Crystal; Method; Result
tetragonal HfO2 (001) grown on Cr2O3 (0001); r2SCAN+rVV10; "work of separation 0.868 J/m²; shortest distance across 1.94 Å; interface dipole 0.786 eV"
InN (0001)A grown on MgCl2 (0001); r2SCAN+rVV10; "work of separation 0.282 J/m²; shortest distance across 3.10 Å"
Ca2Ge (011) grown on TiO2 (101) (I41/amd); r2SCAN+rVV10; "work of separation 1.86 J/m²; shortest distance across 2.17 Å; interface dipole -3.11 eV"
Pbcn MgNb2O6(110) on I4/mmm Ba2ZrS4(001); r2SCAN+rVV10; "work of separation 0.992 J/m²; shortest distance across 2.39 Å; interface dipole 1.46 eV"
RbNdO2 (10-14) grown on cubic LaAlO3 (100); r2SCAN+rVV10; "work of separation 2.85 J/m²; shortest distance across 1.82 Å; interface dipole -2.44 eV"
Cs (110) grown on Sn (101); r2SCAN+rVV10; "work of separation 0.825 J/m²; shortest distance across 3.66 Å; contact potential -2.10 eV"
AlSb (111)B grown on InP (111)A, lattice match 3; r2SCAN+rVV10; "work of separation 2.34 J/m²; shortest distance across 2.39 Å; interface dipole 0.498 eV"
CsBr (110) grown on InAs (110); r2SCAN+rVV10; "work of separation 0.323 J/m²; shortest distance across 3.33 Å; interface dipole -1.68 eV"
Na2Te (111) grown on WSe2 (0001); r2SCAN+rVV10; "work of separation 0.268 J/m²; shortest distance across 3.00 Å; interface dipole -0.325 eV"
BaO (100) grown on Ba3W2O9 (01-12); r2SCAN+rVV10; "work of separation 0.551 J/m²; shortest distance across 2.54 Å; interface dipole -0.923 eV"
R-3m MgCN2(01-12) on Pm-3m Ca3BiN(100); r2SCAN+rVV10; "work of separation 0.851 J/m²; shortest distance across 2.10 Å; interface dipole 0.620 eV"
Mo (100) grown on WN (10-10); r2SCAN+rVV10; "work of separation 3.81 J/m²; shortest distance across 2.04 Å; contact potential -1.23 eV"
Nb (110) grown on HfN (100), lattice match 2; r2SCAN+rVV10; "work of separation 2.85 J/m²; shortest distance across 2.33 Å; contact potential 2.53 eV"
Rh (111) grown on ZrMo2 (111); r2SCAN+rVV10; "work of separation 5.78 J/m²; shortest distance across 2.61 Å; contact potential 0.494 eV"
ZnSnAs2 (101) grown on MoSe2 (0001); r2SCAN+rVV10; "work of separation 0.215 J/m²; shortest distance across 3.15 Å; interface dipole -0.0351 eV"
I41/amd TiO2(112) on Pm-3m SrTiO3(100); r2SCAN+rVV10; "work of separation 1.53 J/m²; shortest distance across 1.84 Å; interface dipole 1.26 eV"